With DFT-r2SCAN, we obtain for a Zn atom (neighbours O at 1.99, 2.01, 2.02 and 2.02 Å; H at 1.83 Å; nearest metal Ga at 2.94 Å; 1.83 Å from the defect) at interstitial H (charge 0; as H on metal; nearest metals Zn at 1.7 Å, Zn at 1.8 Å, Zn at 3.0 Å, Zn at 3.1 Å and Zn at 3.3 Å) in gallium zinc oxide (amorphous, 1 Ga per 5 Zn) (remark: a learned potential made the glass; this form is never the stable one in HSE06) a net s spin on the atom (in its PAW sphere) of -0.009 electrons, a net p spin on the atom (in its PAW sphere) of -0.004 electrons and a net d spin on the atom (in its PAW sphere) of 0.061 electrons.
Calculations on thermally activated ALD of PtSi using PtCl2(CO)2/SiCl4/H2 cycles on PtSi(011) terminated by silicon (cell edges b < a < c) (doses: 10 Pa for 2 s then 100 Pa for 10 s then 100 Pa for 10 s, with 5 s purges) with a mean-field microkinetic model on optB88-vdW//rev-vdW-DF2 (worse than guessing on published processes) (remark: this model missed its lab check; growth from the precursor alone may be false; the model has no sink for the precursor's carbon, so any that stays limits growth; some by-products' volatility is assumed; saturation is unsure, as dense layers rebuild the surface; no growth of PtSi; that may be false, as this functional puts deposition too far uphill; not yet steady) yield a net Pt growth per cycle (200 °C) of 0.00 atoms/nm², a net Si growth per cycle (200 °C) of 0.00 atoms/nm², a net Pt growth per cycle (300 °C) of 0.098 atoms/nm² and a net Si growth per cycle (300 °C) of 0.049 atoms/nm².
With DFT-r2SCAN, we obtain for cubic molybdenum (space group Im-3m, No. 229) ([210] tensile deformation with full transverse and shear relaxation) a distance between the Mo-Mo neighbours that the load stretches most (at 12.5% tensile strain) of 3.427 Å, a distance between the Mo-Mo neighbours that the load stretches most (at 13.4% tensile strain) of 3.451 Å, a distance between the Mo-Mo neighbours that the load stretches most (at 15% tensile strain) of 3.502 Å and a distance between the Mo-Mo neighbours that the load stretches most (at 17.5% tensile strain) of 3.590 Å.
Calculations on the reaction WBr5(g) + 9/2 SiH4(g) → WSi2(s) + 5/2 SiBr2(g) + 9 H2(g) with ωB97M-V with measured sublimation enthalpies and rev-vdW-DF2's formation energy of the solid (remark: this method missed its lab check) yield a reaction enthalpy at 298 K of -1.68 eV.
With DD-PBE0 on HSE06 geometries, we obtain for a vacancy–hydrogen defect pair (V(C)–H(i)) in diamond (carbon) (charge -2, spin 1/2, about Cs symmetry, nucleus: C with 1 H at 1.10 Å and 3 C at 1.51 to 1.52 Å, 2.71 Å from the atom with the most spin) an isotropic ¹³C hyperfine coupling a of -7.40 MHz, an axial ¹³C hyperfine coupling b (A∥ = a + 2b) of -0.61 MHz and a net spin on the atom (in its Voronoi cell) of -0.001 electrons.
With r2SCAN+rVV10, we obtain for the reaction [C2F3O2]* + Ru(tmm)(CO)3 → [C2F3O2]Ru(tmm)(CO)2* + CO (Ru(tmm)(CO)3 = tricarbonyl(trimethylenemethane)ruthenium) at a full inhibitor layer of CF3COOH (bound by CF3COOH → C2O2F3* + ½ H2; 6.3 per nm²), less one molecule per cell, on bare (0001) face of ruthenium (1.57 nm² supercell) (remark: not checked against measurements) a reaction energy (from the separated reactants to the adsorbed products) of 2.27 eV.
Calculations on the gas-phase dissociative electron attachment e⁻ + triaz → CH3CHNNNCH(CH3)2⁻ + CH3 (parent molecule: the neutral radical of the 1,3-diisopropyltriazenido ligand) with ωB97M-V//ωB97X-D3(BJ) (remark: not checked against measurements) yield a thermochemical threshold energy at 0 K of 1.02 eV.
Calculations on thermal ALD of Ir on Ir(211) using IrF6 and N2H4 (doses: 10 Pa for 2 s then 100 Pa for 10 s, with 5 s purges) with a mean-field microkinetic model on optB88-vdW//rev-vdW-DF2 (worse than guessing on published processes) (remark: this model missed its lab check; every site acts as a step edge in the model; etching; that may be false, as this functional puts deposition too far uphill) yield a net Ir growth per cycle (200 °C) of -4.9 atoms/nm², a net Ir growth per cycle (300 °C) of -9300 atoms/nm² and a net Ir growth per cycle (400 °C) of -40000 atoms/nm².
With HSE06 on r2SCAN geometries, we obtain for a Zn atom (bonded to 4 O; 3.91 Å from the defect) at an O vacancy (charge +2; the missing O was bonded to 2 Ga and 1 Zn; nearest metals Zn at 1.8 Å, Ga at 2.2 Å, Ga at 2.3 Å, Zn at 2.9 Å and Zn at 3.4 Å) in InGaZnO4 in the amorphous phase (remark: such values missed their lab check; a learned potential made the glass) a quadrupole coupling C_Q of ⁶⁷Zn of 21.4 MHz.
Calculations on Li and Hf co-doped wurtzite AlN (4.17% and 8.33% of cation sites, respectively) (zero stress, single Al42Hf4Li2N48 SQS, monodomain state) with r2SCAN+rVV10 (remark: not checked against measurements) yield a piezoelectric constant e33 of 1.82 C/m², a piezoelectric constant e31 of -0.64 C/m², a piezoelectric constant e15 of -0.30 C/m² and a piezoelectric constant e31,f of a clamped film of -1.32 C/m².
Calculations on gaseous CHCl3 (name: trichloromethane) with ωB97X-D3(BJ) yield a Hirshfeld charge on the C atom of 0.01 e, a Hirshfeld charge on the H atom of 0.07 e and a Hirshfeld charge on each Cl atom of -0.03 e.
With DFT-r2SCAN, we obtain for tetragonal Hf0.5Zr0.5O2:Ge (P42/nmc, Ge at 9.38% of cations) (zero external stress, random alloy modelled by one Zr15Hf14Ge3O64 SQS) (remark: not checked against measurements; the tetragonal cell is distorted, and is tetragonal only on average) a mean optical permittivity of 4.80.
With HSE06 (partly with r2SCAN force constants) + T-matrix and Boltzmann transport, we obtain for arsenic substituting for zinc in wurtzite zinc oxide (space group P63mc, No. 186) (charge state +3, free-carrier scattering neglected, defect concentration 1 × 10²⁰ cm⁻³, directionally averaged) (remark: the same calculation in r2SCAN missed its lab check on dopants that give free carriers; the defect's scattering is probably a little low) a reduction of the lattice thermal conductivity at 300 K of 49 % and an added thermal resistivity at 300 K of 18 m K/kW.
With PBE0-D3(BJ) on r2SCAN+rVV10 geometries, we obtain for the reaction Y-O + H2O → Y-OH + H-O of one molecule with one Y-O bond in Y2Si2O7 glass (one reaction site selected for a low transition state, bond length 2.32 Å, 8 O on the attacked Y, 1 Si and 2 Y on the leaving O, angles to that bond at O of 100° and 163°) (remark: a learned potential made the glass; the attacked bond doesn't fully break) a calculated gap of the cell at Γ (at the transition state) of 6.87 eV and a calculated gap of the cell at Γ (in the product) of 6.76 eV.
With LDA on r2SCAN+rVV10 geometries, we obtain for La substituting for Hf paired with an O vacancy at the 180° domain wall on (100) in polar orthorhombic (Pca2₁) Hf0.5Zr0.5O2 (tetragonal distortion pattern reversed, polar layers aligned, cation layers alternating along c, charge state +1, defect pair at (0, 0, 0) and (0.25, -0.25, -0.25) in the nonpolar parent cell, 3-fold coordinated O site, wall area 51 Å² per pair) (remark: not checked against measurements; the defect partly reverses its neighbours; the defect changes its form as the wall passes; a layer can be half reversed, so the wall's places are only nominal; the wall doesn't stay at some places; the wall slides freely from some places; uncorrected for its images' field, which can attract the wall) a binding energy to the wall (positive if they attract) of 0.759 eV.
With scalar-relativistic MP2, we obtain for the isolated neutral Rb–Ta diatomic system (lowest-energy electronic solution found, classical scattering integral over the repulsive part of the pair potential, energy as ECM) (remark: not checked against measurements; less sure, as one determinant describes the pair poorly) a momentum-transfer cross section (at 100 eV) of 5.09 Å², a momentum-transfer cross section (at 300 eV) of 3.23 Å² and a momentum-transfer cross section (at 1000 eV) of 1.81 Å².
Calculations on Cd-substituted polar orthorhombic HfO2 with Cd on 3.12% of cation sites and 1.56% of the O sites vacant to compensate it (fully relaxed, one Hf31CdO63 SQS, uniform switching through the tetragonal P4_2/nmc structure) with r2SCAN+rVV10 yield a volume per cation site (at the transition state) of 33.28 Å³ and a calculated band gap (at the transition state) of 4.12 eV.
With DFT-r2SCAN, we obtain for an In atom (bonded to 5 O; to 6 O without the defect; 2.60 Å from the defect) at an O vacancy (charge +2; the missing O was bonded to 3 In and 1 Ga; nearest metals Ga at 2.1 Å, In at 2.5 Å, In at 2.5 Å, In at 2.6 Å and Zn at 2.8 Å) in a-In–Ga–Zn–O with cation ratio In:Ga:Zn = 4:1:1 (remark: not checked against measurements; a learned potential made the glass; without the cell's charged background, about 0.2 eV higher per unit of positive charge; with the core hole its sign may differ) an initial-state In 1s binding-energy shift (relative to its element's mean in the defect-free film) of 0.40 eV and an initial-state In 1s binding-energy shift (relative to the same atom without the defect) of 0.49 eV.
Calculations on the gas-phase dissociation MeCp⁺ → C6H6⁺ (SMILES CC1=CC=C[C]1) + H (parent molecule: methylcyclopentadienyl radical) with ωB97M-V//ωB97X-D3(BJ) (remark: not checked against measurements; a ground state's spin is unsure) yield a dissociation energy at 0 K of 5.01 eV.
Calculations on substitutional Ga on an Hf site near the amorphous HfO2/amorphous InGaZn4O7 interface (site in the amorphous HfO2 film, 0.7 Å off interface 1, CN = 5 (O)) with DFT-r2SCAN (remark: one site in one model; a metastable level in HSE06; the glass itself may hold the carrier; the same calculation in HSE06 missed its lab check) yield a transition level above valence band of amorphous InGaZn4O7 (+1/0) of 0.35 eV and a transition level above valence band of amorphous InGaZn4O7 (0/-1) of 0.30 eV.
Calculations on the reaction Si-H + NH3 → Si-NH2 + H2 of one molecule with one Si-H bond in amorphous SiCN:H with a hydrogen content of 39 at.% (simulation cell Si36N22C28H54) (at one 1.49 Å bond picked for a low product, with the attacked Si bonded to 1 H, 2 N and 1 C, and the leaving H to 1 Si) with transition-state theory on r2SCAN+rVV10 (remark: not checked against measurements; the glass is a bond-switching model; other bonds change too; no tunnelling or back reaction) yield a log10 of the prefactor in s⁻¹ (including the zero-point term, 900 °C) of 12.1.
Calculations on hexagonal molybdenum phosphide with rev-vdW-DF2 (remark: not checked against measurements) yield a harmonic enthalpy of formation at 298 K (from solid Mo and black phosphorus) of -0.678 eV/atom.
With r2SCAN-D4/SMD//B3LYP-D4 with no outer waters, we obtain for the substitution step from [NbOF3(OH)(H2O)]⁻ to [NbOF4(H2O)]⁻ in water (HF consumed, H2O released) (remark: not checked against measurements, and ωB97M-V/SMD's mean absolute error on binding constants is 8.1 log units) a log10 of the equilibrium constant at 25 °C of 9.0.
Calculations on Sb on Ti's site in rock-salt TiC (space group Fm-3m) with DFT-r2SCAN (remark: not checked against measurements) yield a relaxation volume of 5.7 Å³, a slope of the formation energy with tensile biaxial strain in the (001) plane of -141 meV/% and a slope of the formation energy with tensile strain under uniaxial stress along [100] of -57 meV/%.
Calculations on gaseous Ni(C4H11NO)(acac)2 (C4H11NO has SMILES CN(C)CCO) (from the crystal with space group P-1, 2 formula units per primitive cell) with r2SCAN on an unrelaxed geometry taken from a crystal yield an energy of the S = 0 state relative to the S = 1 state of 175 kJ/mol.
With HSE06 ΔSCF on r2SCAN+rVV10 geometries, we obtain for a surface O atom (bonded to H and Hf, and to Si of the adsorbate; donating an H bond to Cl; 0.1 Å above the adsorbate-free surface's top heavy atom) beside reacted SiH3Cl (split into SiH3 (on Hf and O) and Cl (on Hf)) on hydroxylated monoclinic HfO2(-111), with 2.3 terminal OH and 2.3 bridging OH per nm² (coverage 0.76 per nm²) (remark: its lab check passed, but had no case like this; other products may be lower) a core-level O 1s binding energy (from the vacuum level of the adsorbate-free surface, calibrated to one measured line) of 537.72 eV and a core-level O 1s binding-energy shift (relative to the substrate's own line) of 2.52 eV.
With RPBE//rev-vdW-DF2, we obtain for the reaction Al(EtCp)(CH3)2* → Al(CH3)2* + (EtCp)* on Al/Ni-terminated NiAl(110) (remark: this method puts whole depositions too far uphill) a reaction energy (each species adsorbed separately) of -0.65 eV.
Calculations on the isolated neutral As–Tc diatomic system (state: lowest found, ratio: interaction energy / unscreened nuclear repulsion energy) with scalar-relativistic r2SCAN (remark: not checked against measurements; r2SCAN's free Tc atom has a configuration that isn't the lowest in CCSD(T)) yield a screening function (1.6 Å apart) of 0.000571, a screening function (1.8 Å apart) of 2.45e-05, a screening function (2 Å apart) of -0.000220 and a screening function (2.2 Å apart) of -0.000316.
Calculations on H2O2 adsorbed on hydroxylated monoclinic ZrO2(-111), with 4.5 bridging OH per nm² (coverage 0.75 per nm², intact) with HSE06-D3//r2SCAN+rVV10 (remark: not checked against measurements; at best metastable, as a reacted form is lower in r2SCAN+rVV10; a bond of the surface opens) yield an adsorption energy (negative if bound) of -1.40 eV.
With r2SCAN + T-matrix and Boltzmann transport, we obtain for an interstitial vanadium atom in diamond cubic silicon (space group Fd-3m, No. 227) (defect density 1e20 cm-3, +2 charge state, 3 unpaired spins, electron-phonon scattering not included) (remark: this method missed its lab check on dopants that give free carriers; leaves out scattering by the defect's spin or reorientation) a mean phonon-defect scattering rate from the force-constant change alone (1 THz) of 0.013 ns⁻¹, a mean phonon-defect scattering rate from the force-constant change alone (1.5 THz) of 0.078 ns⁻¹, a mean phonon-defect scattering rate from the force-constant change alone (2 THz) of 0.31 ns⁻¹, a mean phonon-defect scattering rate from the force-constant change alone (3 THz) of 3.5 ns⁻¹, a mean phonon-defect scattering rate from the force-constant change alone (4 THz) of 42 ns⁻¹ and a mean phonon-defect scattering rate from the force-constant change alone (6 THz) of 110 ns⁻¹.
With DFT-r2SCAN, we obtain for C trapped at a vacancy of Ti in TiSi2 (space group Fddd) (C next to 4 Si) a shortest C-Si distance of 1.89 Å, a distance of C from the nearest ideal Si site (an occupied one) of 1.57 Å and a distance of C from the nearest vacated Ti site of 2.7 Å.
With scalar-relativistic PBE0, we obtain for the isolated neutral Fe–Ta diatomic system (lowest-lying state found, measured from the free-atom dissociation limit) (remark: not checked against measurements) an interaction energy (0.7 Å apart) of 672.9 eV, an interaction energy (0.8 Å apart) of 370.2 eV and an interaction energy (0.9 Å apart) of 209.0 eV.